At the r2SCAN level, CaIrPdSi2 (I-4m2) shows a Ca 3d projected DOS at the Fermi level (states/eV per Ca atom) of 0.32, an Ir 5d projected DOS at the Fermi level (states/eV per Ir atom) of 0.80, a Pd 4d projected DOS at the Fermi level (states/eV per Pd atom) of 0.44 and a Si 3p projected DOS at the Fermi level (states/eV per Si atom) of 0.39.
According to r2SCAN, Ca2Ag7Zn (P-4m2) has a Ca 3d projected DOS at the Fermi level (states/eV per Ca atom) of 0.47, an Ag 4d projected DOS at the Fermi level (states/eV per Ag atom) of 0.039 and a Zn 3d projected DOS at the Fermi level (states/eV per Zn atom) of 0.006.
According to r2SCAN, NiPd4Al (Cmmm) has a Ni 3d projected DOS at the Fermi level (states/eV per Ni atom) of 1.30, a Pd 4d projected DOS at the Fermi level (states/eV per Pd atom) of 0.31 and an Al 3p projected DOS at the Fermi level (states/eV per Al atom) of 0.13.
At the r2SCAN level, Sr2Pd6In (C2/m) shows a Sr 4d projected DOS at the Fermi level (states/eV per Sr atom) of 0.25, a Pd 4d projected DOS at the Fermi level (states/eV per Pd atom) of 0.21, an In 5s projected DOS at the Fermi level (states/eV per In atom) of 0.077 and an In 5p projected DOS at the Fermi level (states/eV per In atom) of 0.32.
According to r2SCAN+rVV10, Sn3TeSe6 (P2_1/m) has a Sn 5s projected DOS at the Fermi level (states/eV per Sn atom) of 0.007, a Sn 5p projected DOS at the Fermi level (states/eV per Sn atom) of 0.002, a Te 5s projected DOS at the Fermi level (states/eV per Te atom) of 0.001, a Te 5p projected DOS at the Fermi level (states/eV per Te atom) of 0.005 and a Se 4p projected DOS at the Fermi level (states/eV per Se atom) of 0.009.
At the r2SCAN level, Rh2MnGa (P4/mmm) shows a Rh 4d projected DOS at the Fermi level (states/eV per Rh atom) of 0.48, a Mn 3d projected DOS at the Fermi level (states/eV per Mn atom) of 0.31, a Ga 4s projected DOS at the Fermi level (states/eV per Ga atom) of 0.036 and a Ga 4p projected DOS at the Fermi level (states/eV per Ga atom) of 0.10.
At the r2SCAN level, La2Fe14B (P4_2/mnm) shows a La 5d projected DOS at the Fermi level (states/eV per La atom) of 0.34, a La 4f projected DOS at the Fermi level (states/eV per La atom) of 0.062, a Fe 3d projected DOS at the Fermi level (states/eV per Fe atom) of 0.33 and a B 2p projected DOS at the Fermi level (states/eV per B atom) of 0.31.
At the r2SCAN level, ScZr2TiO (P4/mmm) shows a Sc 3d projected DOS at the Fermi level (states/eV per Sc atom) of 0.36, a Zr 4d projected DOS at the Fermi level (states/eV per Zr atom) of 0.48, a Ti 3d projected DOS at the Fermi level (states/eV per Ti atom) of 1.02 and an O 2p projected DOS at the Fermi level (states/eV per O atom) of 0.017.
According to r2SCAN, FeCuP6 (C2/m) has a Fe 3d projected DOS at the Fermi level (states/eV per Fe atom) of 0.62, a Cu 3d projected DOS at the Fermi level (states/eV per Cu atom) of 0.30 and a P 3p projected DOS at the Fermi level (states/eV per P atom) of 0.22.
According to r2SCAN, Ca6Zn5Ge (Cmmm) has a Ca 3d projected DOS at the Fermi level (states/eV per Ca atom) of 0.47, a Zn 3d projected DOS at the Fermi level (states/eV per Zn atom) of 0.004, a Ge 4s projected DOS at the Fermi level (states/eV per Ge atom) of 0.023 and a Ge 4p projected DOS at the Fermi level (states/eV per Ge atom) of 0.24.
At the r2SCAN+rVV10 level, La5Zn2O2 (Ima2) shows a La 5d projected DOS at the Fermi level (states/eV per La atom) of 0.70, a La 4f projected DOS at the Fermi level (states/eV per La atom) of 0.081, a Zn 3d projected DOS at the Fermi level (states/eV per Zn atom) of 0.010 and an O 2p projected DOS at the Fermi level (states/eV per O atom) of 0.024.
According to r2SCAN, Tc3P (I-42m) has a Tc 4d projected DOS at the Fermi level (states/eV per Tc atom) of 0.78 and a P 3p projected DOS at the Fermi level (states/eV per P atom) of 0.090.
At the r2SCAN level, Mg3PdCu (Cmcm) shows a Pd 4d projected DOS at the Fermi level (states/eV per Pd atom) of 0.13 and a Cu 3d projected DOS at the Fermi level (states/eV per Cu atom) of 0.058.
According to r2SCAN+U, VAsO2 (C2/m) has a V 3d projected DOS at the Fermi level (states/eV per V atom) of 0.43, an As 4s projected DOS at the Fermi level (states/eV per As atom) of 0.041, an As 4p projected DOS at the Fermi level (states/eV per As atom) of 0.37 and an O 2p projected DOS at the Fermi level (states/eV per O atom) of 0.037.
At the r2SCAN level, ScMg2Rh5P2 (P4/mbm) shows a Sc 3d projected DOS at the Fermi level (states/eV per Sc atom) of 0.40, a Rh 4d projected DOS at the Fermi level (states/eV per Rh atom) of 0.31 and a P 3p projected DOS at the Fermi level (states/eV per P atom) of 0.23.
According to r2SCAN, V9Mn2 (C2/m) has a V 3d projected DOS at the Fermi level (states/eV per V atom) of 0.99 and a Mn 3d projected DOS at the Fermi level (states/eV per Mn atom) of 0.51.
At the r2SCAN level, Sr5In2 (Ibam) shows a Sr 4d projected DOS at the Fermi level (states/eV per Sr atom) of 0.12, an In 5s projected DOS at the Fermi level (states/eV per In atom) of 0.001 and an In 5p projected DOS at the Fermi level (states/eV per In atom) of 0.36.
According to r2SCAN, CsPdH3 (P63/mmc) has a Pd 4d projected DOS at the Fermi level (states/eV per Pd atom) of 0.10 and a H 1s projected DOS at the Fermi level (states/eV per H atom) of 0.058.
At the r2SCAN level, Sc4PdAgZn2 (R-3m) shows a Sc 3d projected DOS at the Fermi level (states/eV per Sc atom) of 0.82, a Pd 4d projected DOS at the Fermi level (states/eV per Pd atom) of 0.19, an Ag 4d projected DOS at the Fermi level (states/eV per Ag atom) of 0.080 and a Zn 3d projected DOS at the Fermi level (states/eV per Zn atom) of 0.011.
At the r2SCAN level, Ca3PdPt2 (Cmmm) shows a Ca 3d projected DOS at the Fermi level (states/eV per Ca atom) of 0.17, a Pd 4d projected DOS at the Fermi level (states/eV per Pd atom) of 0.12 and a Pt 5d projected DOS at the Fermi level (states/eV per Pt atom) of 0.15.
At the r2SCAN level, MgIrIn (Pmmm) shows an Ir 5d projected DOS at the Fermi level (states/eV per Ir atom) of 0.34, an In 5s projected DOS at the Fermi level (states/eV per In atom) of 0.020 and an In 5p projected DOS at the Fermi level (states/eV per In atom) of 0.26.
According to r2SCAN, Au2AgSb (Pmc21) has an Au 5d projected DOS at the Fermi level (states/eV per Au atom) of 0.11, an Ag 4d projected DOS at the Fermi level (states/eV per Ag atom) of 0.047, a Sb 5s projected DOS at the Fermi level (states/eV per Sb atom) of 0.044 and a Sb 5p projected DOS at the Fermi level (states/eV per Sb atom) of 0.59.
At the r2SCAN level, TaNi3Zn2 (P4/mmm) shows a Ta 5d projected DOS at the Fermi level (states/eV per Ta atom) of 0.80, a Ni 3d projected DOS at the Fermi level (states/eV per Ni atom) of 0.53 and a Zn 3d projected DOS at the Fermi level (states/eV per Zn atom) of 0.008.
At the r2SCAN level, TiTaW6 (P4/mmm) shows a Ti 3d projected DOS at the Fermi level (states/eV per Ti atom) of 0.64, a Ta 5d projected DOS at the Fermi level (states/eV per Ta atom) of 0.37 and a W 5d projected DOS at the Fermi level (states/eV per W atom) of 0.40.
According to r2SCAN, Ti7In5 (C2/m) has a Ti 3d projected DOS at the Fermi level (states/eV per Ti atom) of 0.94, an In 5s projected DOS at the Fermi level (states/eV per In atom) of 0.025 and an In 5p projected DOS at the Fermi level (states/eV per In atom) of 0.27.
At the r2SCAN level, IrPdB (Fdd2) shows an Ir 5d projected DOS at the Fermi level (states/eV per Ir atom) of 0.51, a Pd 4d projected DOS at the Fermi level (states/eV per Pd atom) of 0.47 and a B 2p projected DOS at the Fermi level (states/eV per B atom) of 0.099.
At the r2SCAN level, RhPdSi2 (Pmc2_1) shows a Rh 4d projected DOS at the Fermi level (states/eV per Rh atom) of 0.31, a Pd 4d projected DOS at the Fermi level (states/eV per Pd atom) of 0.18 and a Si 3p projected DOS at the Fermi level (states/eV per Si atom) of 0.18.
According to r2SCAN, In2Ga6Sn (P-3m1) has an In 5s projected DOS at the Fermi level (states/eV per In atom) of 0.12, an In 5p projected DOS at the Fermi level (states/eV per In atom) of 0.19, a Ga 4s projected DOS at the Fermi level (states/eV per Ga atom) of 0.080, a Ga 4p projected DOS at the Fermi level (states/eV per Ga atom) of 0.27, a Sn 5s projected DOS at the Fermi level (states/eV per Sn atom) of 0.050 and a Sn 5p projected DOS at the Fermi level (states/eV per Sn atom) of 0.28.
According to r2SCAN, Zr5Ni2Pt (I4/mcm) has a Zr 4d projected DOS at the Fermi level (states/eV per Zr atom) of 1.23, a Ni 3d projected DOS at the Fermi level (states/eV per Ni atom) of 0.65 and a Pt 5d projected DOS at the Fermi level (states/eV per Pt atom) of 0.24.
According to r2SCAN, Ta2PtAl (Immm) has a Ta 5d projected DOS at the Fermi level (states/eV per Ta atom) of 0.67, a Pt 5d projected DOS at the Fermi level (states/eV per Pt atom) of 0.25 and an Al 3p projected DOS at the Fermi level (states/eV per Al atom) of 0.25.
At the r2SCAN level, Sm4Co3Ga16 (P4/mmm) shows a Sm 5d projected DOS at the Fermi level (states/eV per Sm atom) of 0.18, a Co 3d projected DOS at the Fermi level (states/eV per Co atom) of 0.33, a Ga 4s projected DOS at the Fermi level (states/eV per Ga atom) of 0.019 and a Ga 4p projected DOS at the Fermi level (states/eV per Ga atom) of 0.11.
At the r2SCAN level, SrCu2Sn2 (I4/mmm) shows a Sr 4d projected DOS at the Fermi level (states/eV per Sr atom) of 0.31, a Cu 3d projected DOS at the Fermi level (states/eV per Cu atom) of 0.10, a Sn 5s projected DOS at the Fermi level (states/eV per Sn atom) of 0.042 and a Sn 5p projected DOS at the Fermi level (states/eV per Sn atom) of 0.41.